When Sr2ZnN2 (001) on top of GaSb (100) is calculated with r2SCAN+rVV10, the separation work is 1.07 J m-2, the shortest distance across the interface is 1.90 Å and the interface dipole barrier is -2.90 eV.
We ran r2SCAN+rVV10 on Ccce AuSn4(001) on Fm-3m Co2MnSi(111) and found that its separation work is 3.67 J m-2, its shortest distance across the interface is 2.49 Å and its contact potential difference is 0.348 eV.
When SrCO3 (001) on top of Cu2O (111) is calculated with r2SCAN+rVV10, the separation work is 0.922 J m-2, the shortest distance across the interface is 1.89 Å and the interface dipole barrier is -2.81 eV.
When F-43m AlP(100) on Pnma LaInO3(100) is calculated with r2SCAN+rVV10, the separation work is 1.57 J m-2, the shortest distance across the interface is 1.75 Å and the interface dipole barrier is 1.55 eV.
When P63mc CdS(10-10) on Fm-3m SrF2(111) is calculated with r2SCAN+rVV10, the separation work is 0.563 J m-2, the shortest distance across the interface is 2.33 Å and the interface dipole barrier is 0.928 eV.
When Na2Te (110) on top of Y2Ti2O7 (110) is calculated with r2SCAN+rVV10, the separation work is 0.627 J m-2, the shortest distance across the interface is 2.28 Å and the interface dipole barrier is 0.586 eV.
When CaPtF6 (01-12) on top of InSb (110) is calculated with r2SCAN+rVV10, the separation work is 0.458 J m-2, the shortest distance across the interface is 2.20 Å and the interface dipole barrier is 0.751 eV.
We ran r2SCAN+rVV10 on CoSi2 (110) on top of Cu2GeSe3 (010) (remark: this method failed a lab check: work of separation) and found that its separation work is 1.90 J m-2.
We ran r2SCAN+rVV10 on I4/mcm CuAl2(110) on Pm-3n Nb3Au(111) and found that its separation work is 3.93 J m-2, its shortest distance across the interface is 2.51 Å and its contact potential difference is 0.513 eV.
We ran r2SCAN+rVV10 on Na2O (111) on top of SrSb2O6 (11-20) and found that its separation work is 1.47 J m-2, its shortest distance across the interface is 1.94 Å and its interface dipole barrier is -3.45 eV.
We ran r2SCAN+rVV10 on Mo (110) on a ZrSiO4 (100) substrate (remark: this method failed a lab check: a work of adhesion's change between two substrates) and found that its ideal work of separation (W_sep) is 1.28 J m-2, its adhesion energy Wad (capped at twice the metal's surface energy) is 1.28 J m-2 and its Young's contact angle is 128 °.
We ran r2SCAN+rVV10 on R3m BaTiO3(11-20) on P-4m2 AlInP2(100) [zincblende (110)] and found that its separation work is 1.66 J m-2, its shortest distance across the interface is 1.83 Å and its interface dipole barrier is -2.49 eV.
When Fm-3m CaSe(100) on F-43m BP(110) is calculated with r2SCAN+rVV10, the separation work is 0.327 J m-2, the shortest distance across the interface is 3.20 Å and the interface dipole barrier is -0.414 eV.
When LaInO3 (100) on top of tetragonal BaTiO3 (110) is calculated with r2SCAN+rVV10, the separation work is 2.63 J m-2, the shortest distance across the interface is 1.98 Å and the interface dipole barrier is -0.186 eV.
We ran r2SCAN+rVV10 on Ti2AlC (0001) on top of α-W (111), coincidence cell 4 and found that its separation work is 4.34 J m-2, its shortest distance across the interface is 2.45 Å and its contact potential difference is 0.459 eV.
When W5Si3 (101) on top of Rh (111) is calculated with r2SCAN+rVV10, the separation work is 5.27 J m-2, the shortest distance across the interface is 2.36 Å and the contact potential difference is -0.406 eV.
We ran r2SCAN+rVV10 on LiZn (111) on top of WC (10-11) and found that its separation work is 2.65 J m-2, its shortest distance across the interface is 2.05 Å and its contact potential difference is -1.30 eV.
When BaTe (100) on top of Ba2OTe (001) is calculated with r2SCAN+rVV10, the separation work is 0.652 J m-2, the shortest distance across the interface is 3.50 Å and the interface dipole barrier is 0.493 eV.
We ran r2SCAN+rVV10 on Pm-3m NiAl(110) on Pm-3m FeNi3(110) and found that its separation work is 3.76 J m-2, its shortest distance across the interface is 2.31 Å and its contact potential difference is 0.489 eV.
We ran r2SCAN+rVV10 on P-1 Te3SeO8(001) on P63/mmc MoTe2(0001) and found that its separation work is 0.239 J m-2, its shortest distance across the interface is 3.26 Å and its interface dipole barrier is -0.0965 eV.
When Im-3m Li(100) on Fddd TiGe2(111) is calculated with r2SCAN+rVV10, the separation work is 2.10 J m-2, the shortest distance across the interface is 2.47 Å and the contact potential difference is -1.40 eV.
When Mo (110) on top of LiGa (110), coincidence cell 2 is calculated with r2SCAN+rVV10, the separation work is 3.35 J m-2, the shortest distance across the interface is 2.64 Å and the contact potential difference is 0.756 eV.
We ran r2SCAN+rVV10 on ZnTe (110) on top of Ba2BiSbO6 (10-14) and found that its separation work is 0.527 J m-2, its shortest distance across the interface is 1.96 Å and its interface dipole barrier is 1.42 eV.
When IrO2 (100) on top of Sc2O2S (0001) is calculated with r2SCAN+rVV10 (remark: this method failed a lab check: work of separation), the separation work is 2.16 J m-2.